Calculated properties

Q: What does r2SCAN give for the point defect V_Cr⁰ in quadruple perovskite Cr₄Cu₃O₁₂Y (40-atom simulation cell) (remark: doubtful)?
A: The average DOS within approximately ±0.4 eV of the Fermi level is 0.304 states/eV per atom, the spin polarization ratio near the Fermi energy is 38.88 %, the net spin magnetic moment per cell is 6.12 μ_B and the maximum spin magnetic moment on a single atom is 2.138 μ_B.